Simulation summary

r2SCAN ΔSCF on r2SCAN+rVV10 geometries predicts that a surface W atom (bonded to H and 10 W; level with the adsorbate-free surface's top heavy atom; one of 2 alike) beside the adsorbed product of the step OH* → O* + H* (earlier: OH is adsorbed alone) on bare W(110) surface (adsorption density 0.88 nm⁻²) (remark: its lab check passed, but had no case like this; the product may have lower forms) has a W 4f7/2 core-level binding energy (CLBE, Fermi-level reference, aligned to one measured peak) of 31.15 eV, a W 4f7/2 core-level shift with respect to the substrate line of -0.25 eV, a W 4f7/2 XPS shift due to initial-state effects, measured from the substrate's own peak of -0.05 eV and a W 4f7/2 core-level shift from the substrate line (final-state part only) of -0.20 eV.